DFT results

Crystal & Symmetry & System & Method & Nuclear quadrupole coupling constant (NQCC) of gallium-69 [MHz] & N↑ − N↓ in the atom's Voronoi cell [electrons] \\
\hline
wurtzite gallium mononitride & P63mc, no. 186 & B–Be defect pair (B_Ga–Be_Ga), charge 0, spin 1/2, about Cs symmetry, nucleus: Ga with 4 N at 1.94 to 2.00 Å, 2.81 Å from the atom with the most spin & r2SCAN on HSE06 geometries & -7.46 & -0.003 \\